The reaction [S]* + Ru(EtCp)2 → EtCp* + [S]Ru(EtCp)* (Ru(EtCp)2 = bis(ethylcyclopentadienyl)ruthenium) at a full inhibitor layer of butanethiol (bound by BuSH → C4H9* + S* + ½ H2; 2.7 per nm²) on pristine W(110) (1.48 nm² cell, gas at 10 Pa) was studied in transition-state theory on optB88-vdW//r2SCAN+rVV10 (remark: not checked against measurements; a product has no bond to the surface, and might desorb; an unconfirmed saddle; the product can fall back, so it assumes a further step that takes 1 s; the separated products may be too high; with estimated vibrations), where its log10 of the net rate per site in s⁻¹ at 150 °C, ignoring competing reactions equals -25.6, its log10 of the net rate per site in s⁻¹ at 250 °C, ignoring competing reactions equals -23.6 and its log10 of the net rate per site in s⁻¹ at 350 °C, ignoring competing reactions equals -22.2.
The reaction C5H7O2* + H2O → Hacac + OH* at a full inhibitor layer of acetylacetone (enol) (bound by Hacac + NH2* → C5H7O2* + NH3; 3.4 per nm²) on amorphous Si3N4 with 4.3 NH2 and 4.3 NH per nm² (1.16 nm² cell, gas at 10 Pa) was studied in transition-state theory on optB88-vdW//r2SCAN+rVV10 (remark: r2SCAN+rVV10 missed its lab check on layers' densities and losses; a higher saddle may lie on the way; its edge-sharing tetrahedra may be unusually reactive; one patch of a glass that a learned potential made; the loss may only thin the layer; the slab has a lower form), where its log10 of the net rate per site in s⁻¹ at 150 °C, ignoring competing reactions equals -6.7, its log10 of the net rate per site in s⁻¹ at 250 °C, ignoring competing reactions equals -5.4, its log10 of the net rate per site in s⁻¹ at 350 °C, ignoring competing reactions equals -4.5 and its log10 of the net rate per site in s⁻¹ at 450 °C, ignoring competing reactions equals -3.9.
The reaction O-[C5H13O2Si]* + MoF6 → O-MoF5* + [C5H13O2Si]F at a full inhibitor layer of trimethoxy(propyl)silane (bound by Si(nPr)(OMe)3 + H* → SiC5H13O2* + CH4O; 2.8 per nm²), less one molecule per cell, on a-SiO2 (4.1 OH/nm²) (1.45 nm² cell, gas at 10 Pa) was studied in transition-state theory on r2SCAN+rVV10 (remark: not checked against measurements; from a constrained structure, not a true saddle; one patch of a glass that a learned potential made; the separated products may be too high; the slab has a lower form; with estimated vibrations), where its log10 of the net rate per site in s⁻¹ at 250 °C, ignoring competing reactions equals -11.6, its log10 of the net rate per site in s⁻¹ at 400 °C, ignoring competing reactions equals -9.1 and its log10 of the net rate per site in s⁻¹ at 550 °C, ignoring competing reactions equals -7.5.
The reaction Hf(NEtMe)4 → Hf(NEtMe)3* + NEtMe* (Hf(NEtMe)4 = tetrakis(ethylmethylamido)hafnium) on (2×2) oxygen-covered Ru(0001) surface (¼ ML in threefold hcp sites) (1.01 nm² cell, gas at 10 Pa) was studied in transition-state theory on optB88-vdW//r2SCAN+rVV10 (remark: r2SCAN+rVV10 missed its lab check on sticking probabilities; crowded by its periodic images; the product can fall back, so it assumes a further step that takes 1 s), where its log10 of the net rate per site in s⁻¹ at 150 °C, ignoring competing reactions equals 1.2, its log10 of the net rate per site in s⁻¹ at 250 °C, ignoring competing reactions equals 1.1, its log10 of the net rate per site in s⁻¹ at 350 °C, ignoring competing reactions equals 1.0 and its log10 of the net rate per site in s⁻¹ at 450 °C, ignoring competing reactions equals 0.2.